Q: What does r2SCAN meta-GGA give for Nb3Mo3CuAl (R3) (remark: doubtful)?
A: The resistivity at 300 K is 177.6 μΩ cm.

Q: What does r2SCAN meta-GGA give for Fe2NiPt5 (I4/mmm) (biaxially strained by -3.6% in the (001) plane)?
A: The lattice constant a is 5.283 Å, the lattice constant c is 7.872 Å, the density is 17.32 g/cm³, the mean distance to the nearest neighbour is 2.641 Å, the shortest distance from Ni to its first shell of neighbours is 2.641 Å and the longest distance from Ni to its first shell of neighbours is 2.713 Å.

Q: What does DFT (PBEsol) give for Al2NP (Pmn2_1) (remark: without LO-TO splitting)?
A: The top optical phonon is 620 cm⁻¹.

Q: What does HSE06 hybrid DFT give for Ca2PdSn (P4/mmm) (remark: doubtful: it includes the strain energy of another functional's geometry)?
A: The energy of formation is -0.69 eV per atom.